First-principles data

Al2TeO6 [Pnnm] | r2SCAN meta-GGA | electron mass parallel to the b-axis: 0.45 mₑ | electron mass parallel to the c-axis: 0.50 mₑ | electron effective mass along a: 0.68 mₑ
GeO2 [P6322] | r2SCAN meta-GGA | in-plane electron effective mass m*ab: 0.49 mₑ | electron mass parallel to the c-axis: 0.42 mₑ
Tl2F3 (thallium fluoride) [#12] | r2SCAN meta-GGA | electron effective mass at 22° from the c axis: 0.48 mₑ | electron mass parallel to the b-axis: 0.73 mₑ | conduction-band effective mass at 11° from [101]: 2.1 mₑ
CsLiPbSe2 (cesium lithium lead selenide) [#12] | r²SCAN+rVV10 | electron mass parallel to the b-axis: 0.23 mₑ | conduction-band effective mass at 27° from [101]: 0.83 mₑ | conduction-band effective mass at 3° from [10−1]: 1.2 mₑ
RbTlMgF4 [I4mm] | r2SCAN meta-GGA | in-plane electron effective mass m*ab: 0.43 mₑ
Sc2SnSe4 (scandium tin selenide) [#63] | r2SCAN meta-GGA | electron effective mass along a: 0.39 mₑ | electron mass parallel to the b-axis: 0.64 mₑ | electron mass parallel to the c-axis: 2.1 mₑ
K2Ag2ZrSe4 (potassium silver zirconium selenide) [#21] | r²SCAN+rVV10 | electron mass parallel to the b-axis: 0.40 mₑ | electron effective mass along a: 0.41 mₑ | electron mass parallel to the c-axis: 0.55 mₑ
C8H16N2O8S2 [#2] | r²SCAN+rVV10 | effective electron mass at 9° to the a direction: 5.9 mₑ | me* at 9° from the (010) plane normal: 14 mₑ | electron effective mass at 3° from c*: 31 mₑ